Simulation summary

Cs2RbCoCl6 [Fm-3m]
functional: r2SCAN+U+rVV10
calculated minimum direct band gap: 2.42 eV